Simulation summary

Calculations on Ni8Cu3ZnGa2Ge5 (Amm2) (slab: large) with r²SCAN yield an adsorption energy of H by r2SCAN of -0.51 eV.
With first-order quasi-harmonic phonons in HSE06 (with r2SCAN's k-mesh correction), we obtain for MgBeAl2Si2N6 (P1) a volume at 300 K with vibrations by HSE06 of 9.86 Å³ per atom and a share of the positive part of the expansion at 300 K that modes with a negative Grüneisen parameter cancel, by HSE06 of 2 %.
Calculations on cubic KSbO3-type silver bismuthate with r²SCAN yield a net magnetic moment of 0.00 μB/atom.
With PBEsol, we obtain for MgSnGeO4 (Pnma) a density of 4.21 g/cm³ and an energy above competing phases of 79 meV/atom.
Calculations on PtSnSi (F-43m) with r²SCAN yield a formation energy of -0.29 eV/atom.
Calculations on In5Os(BO3)6 (P-1) with r²SCAN yield a formation energy of -2.15 eV/atom.
With r²SCAN, we obtain for MgNb2O4 (Pbcn) a bulk modulus of 171 GPa.
With r²SCAN, we obtain for the (100) surface of K2CuAs (Cmcm) a surface energy of 0.28 J/m2.